Calculated properties

Compound & Case & Theory & Remark & Result \\
\hline
a-MoO$_3$ surface (4.1 OH nm⁻²) representing the native oxide of molybdenum & reaction O-H* + Ru(dmbd)(CO)3 → O-Ru(CO)3(dmbd·H)* (Ru(dmbd)(CO)3 = tricarbonyl(2,3-dimethylbutadiene)ruthenium), simulation cell cross-section 1.46 nm² & optB88-vdW//r2SCAN+rVV10 & r2SCAN+rVV10 missed its lab check on barriers; a lower path may exist; a structure isn't fully relaxed; one patch of a glass that a learned potential made; the path was followed in a higher electronic state & apparent barrier (transition state vs. separated reactants) -0.29 eV \\
amorphous Si$_3$N$_4$ surface with 4.3 NH$_2$ nm⁻² and 4.3 NH nm⁻² & reaction [C2H3O2]* + Hf(MeCp)2Me2 → Me* + [C2H3O2]Hf(MeCp)2Me (Hf(MeCp)2Me2 = dimethylbis(methylcyclopentadienyl)hafnium) at a full inhibitor layer of acetic acid (bound by AcOH + NH2* → C2H3O2* + NH3; 4.3 per nm²), simulation cell cross-section 1.16 nm² & optB88-vdW//r2SCAN+rVV10 & not checked against measurements; an unconfirmed saddle; its edge-sharing tetrahedra may be unusually reactive; one patch of a glass that a learned potential made; the slab has a lower form & apparent barrier (transition state vs. separated reactants) 1.33 eV; activation energy from the adsorbed state 2.54 eV \\
bare W(110) & reaction Hf(OiPr)4 → C12H27HfO4* + H* (by C-H scission; Hf(OiPr)4 = tetraisopropoxohafnium) at a full inhibitor layer of butanethiol (bound by BuSH → C4H9* + S* + ½ H2; 2.7 per nm²), 1.48 nm² cell & r2SCAN+rVV10 & not checked against measurements; an unconfirmed saddle & apparent barrier (transition state vs. separated reactants) 0.46 eV; activation energy from the adsorbed state 1.45 eV; transition-state destabilization by the inhibitor (positive if raised), inhibited minus uninhibited surface at their respective best sites 3.81 eV \\
disordered RuO$_2$ on Ru(0001) with an OH density of 3.8 nm⁻² (ruthenium native-oxide model) & reaction O-H* + HfCl4 → O-HfCl3* + HCl, simulation cell cross-section 1.57 nm² & RPBE//r2SCAN+rVV10 & r2SCAN+rVV10 missed its lab check on barriers; a structure isn't fully relaxed; its electronic state is in doubt; one patch of a glass that a learned potential made & apparent barrier (transition state vs. separated reactants) 0.95 eV \\